Relaxed structures from a DFT study of the aqueous cleavage of the Zr-O bond of Zr(OH)3-OZr(OH)3 (a cluster model of ZrO2) by OH⁻; 6 further explicit waters, hydrolysis

They can include metastable forms and fragments. Learned potentials proposed many of the starting structures.

The reactants' complex (19 H, 14 O and 2 Zr atoms, charge -1, singlet), relaxed in B3LYP-D4 in a continuum of water:
35
pbc="F F F"
O -2.839 2.037 -1.79
Zr -1.493 1.154 -0.565
O -0.413 -0.043 -2.211
O -1.886 2.214 1.156
O -0.303 -0.072 0.779
Zr 1.814 -0.543 0.824
O 3.778 -0.879 1.168
O 1.15 -2.482 0.71
O 1.97 1.781 0.64
O -1.213 -2.576 -2.833
O 1.554 -0.095 2.86
O -1.451 -2.909 -0.162
O 0.099 2.423 -1.088
O -2.754 -0.512 -0.414
O 2.031 -0.327 -1.246
O 0.334 2.359 2.87
H -3.736 1.785 -2.044
H -0.74 -0.943 -2.467
H -2.44 3.007 1.131
H 4.307 -0.891 1.976
H 1.753 -3.239 0.717
H 1.583 2.179 1.452
H -0.814 -0.474 1.495
H 2.328 -0.067 3.439
H -0.465 -3.073 -3.196
H -0.537 -2.741 0.174
H -1.912 -2.028 -0.161
H 0.473 2.387 -1.98
H 1.327 2.076 -0.082
H -1.271 -2.847 -1.878
H -3.513 -0.61 -1.004
H 2.546 0.4 -1.622
H 0.544 -0.172 -1.925
H 0.663 1.43 2.977
H -0.471 2.292 2.301

The products' complex (19 H, 14 O and 2 Zr atoms, charge -1, singlet), relaxed in B3LYP-D4 in a continuum of water:
35
pbc="F F F"
O -1.698 2.074 -2.941
Zr -1.735 1.095 -1.153
O -0.029 -0.202 -2.071
O -3.052 2.363 -0.285
O -1.295 0.069 0.571
Zr 2.515 -0.236 1.048
O 2.074 -2.224 0.585
O 4.472 -0.181 1.464
O 1.877 1.786 1.009
O -0.523 -2.642 0.724
O 1.508 -0.439 2.773
O -1.387 -2.63 -1.901
O 0.034 2.412 -0.615
O -2.994 -0.413 -1.797
O 2.369 0.04 -1.031
O -0.918 0.979 3.025
H -1.133 2.042 -3.723
H -0.296 -1.15 -2.076
H -3.345 2.326 0.636
H 2.366 -2.559 -0.276
H 4.845 -0.247 2.355
H 1.684 2.175 1.874
H -1.012 -0.865 0.651
H 0.666 0.012 2.995
H 0.478 -2.548 0.714
H -1.141 -2.77 -0.959
H -2.082 -1.924 -1.866
H 0.425 2.967 -1.305
H 0.786 2.161 0.05
H -0.739 -3.203 1.483
H -3.457 -0.315 -2.641
H 2.586 0.934 -1.334
H 0.891 -0.15 -1.657
H -1.616 0.603 3.581
H -1.124 0.662 2.095

The products' complex (19 H, 14 O and 2 Zr atoms, charge -1, singlet), relaxed in B3LYP-D4 in a continuum of water:
35
pbc="F F F"
O -1.394 3.477 -1.079
Zr -1.742 1.756 -0.079
O 0.072 1.031 -1.255
O -3.199 2.424 1.145
O -1.72 -0.404 0.519
Zr 2.133 -1.451 1.233
O 2.25 -3.452 0.835
O 3.998 -0.927 0.568
O 1.972 0.85 1.447
O -2.203 -0.722 -3.376
O 0.186 -1.268 2.012
O 2.773 -1.681 3.188
O -0.331 1.98 1.475
O -3.069 0.956 -1.491
O 1.235 -1.177 -0.73
O -1.172 -2.29 -1.342
H -0.881 3.6 -1.889
H 0.742 1.682 -1.508
H -3.114 2.836 2.015
H 1.935 -3.819 -0.003
H 4.432 -0.066 0.618
H 1.056 1.309 1.456
H -1.708 -1.097 -0.192
H 0.073 -0.914 2.905
H 3.711 -1.665 3.419
H -0.974 -0.704 1.151
H -1.511 -0.261 -3.871
H -0.629 2.064 2.391
H 2.563 1.404 0.918
H -2.524 -0.059 -2.697
H -3.635 1.593 -1.952
H -1.468 -1.811 -2.151
H 0.565 0.152 -1.038
H -0.248 -1.966 -1.174
H 1.826 -1.379 -1.47

The reactants' complex (19 H, 14 O and 2 Zr atoms, charge -1, singlet), relaxed in B3LYP-D4 in a continuum of water:
35
pbc="F F F"
O -2.175 2.176 -2.304
Zr -1.511 0.896 -0.906
O 0.23 0.486 -2.38
O -2.958 1.147 0.527
O -0.34 -0.446 0.345
Zr 1.699 -1.051 0.748
O 3.72 -1.099 0.887
O 1.318 -2.984 1.206
O 2.1 1.184 0.148
O -2.397 -0.937 2.201
O 1.356 -0.343 2.677
O -0.079 2.017 2.699
O -0.192 2.36 -0.073
O -2.366 -0.82 -1.703
O 1.696 -1.366 -1.367
O -0.546 -2.871 -2.055
H -1.858 2.58 -3.121
H 0.867 -0.237 -2.042
H -2.982 1.948 1.071
H 4.368 -0.406 0.699
H 1.175 -3.675 0.545
H 2.644 1.663 0.791
H -0.164 2.205 1.737
H -2.75 -0.183 1.661
H -2.941 -1.698 1.951
H 0.43 1.17 2.726
H 2.082 -0.296 3.315
H -0.173 3.255 -0.438
H 1.24 1.718 0.052
H -0.941 -0.771 1.054
H -2.931 -0.771 -2.487
H 2.53 -1.531 -1.827
H 0.78 1.26 -2.574
H 0.296 -2.414 -1.83
H -1.228 -2.166 -1.933

The reactants' complex (19 H, 14 O and 2 Zr atoms, charge -1, singlet), relaxed in B3LYP-D4 in a continuum of water:
35
pbc="F F F"
O -2.479 2.654 -1.682
Zr -1.556 1.532 -0.272
O -0.08 1.1 -2.03
O -2.845 1.891 1.242
O -0.171 0.231 0.795
Zr 1.953 -0.273 0.897
O 1.599 -0.667 -1.184
O 3.962 -0.231 0.661
O 2.132 1.969 0.313
O -0.362 -3.689 0.426
O 1.93 0.384 2.839
O -2.114 -1.761 1.479
O -0.195 3.036 0.306
O -2.45 -0.307 -0.821
O 1.759 -2.256 1.379
O -0.65 -2.126 -1.832
H -2.246 2.765 -2.614
H 0.645 0.437 -1.767
H -3.604 1.342 1.482
H 2.372 -0.832 -1.743
H 4.547 0.481 0.369
H 1.234 2.459 0.295
H -1.566 -2.524 1.185
H -0.499 -3.245 -0.445
H 0.438 -3.228 0.785
H -2.394 -1.328 0.636
H 1.155 0.722 3.308
H -0.228 3.905 -0.118
H 2.544 2.127 -0.55
H -0.699 -0.478 1.224
H -3.277 -0.29 -1.324
H 1.902 -2.544 2.292
H 0.375 1.885 -2.37
H -1.335 -1.487 -1.509
H 0.202 -1.656 -1.653
